Crystal; Space group; Functional; Theoretical electronic band gap [eV]
Fe3Co5Pd2; P3m1; TPSS; 0.00